Ba2OI2 (space group Cmmm), -2% uniaxial strain along [010]
functional: GGA-PBE
atomic volume: 35.8 Å^3/atom